First-principles data

crystal & space group & case & theory & result \\
\hline
Mo3Ni & Pm-3m & constrained to the Fe3Ni lattice & GGA-PBEsol & average distance from each atom to its closest neighbor 2.461 Å; avg. NN distance at the Mo site (12 neighbors) 2.461 Å \\
NaLi2Sc3N3Cl3 & Cm & +2.4% biaxial strain in the (010) plane, other dimensions held & GGA-PBEsol & average distance from each atom to its closest neighbor 2.298 Å; shortest bond length from Li to its first coordination sphere 2.220 Å; longest Li–X distance (X = first-shell neighbor) 2.301 Å \\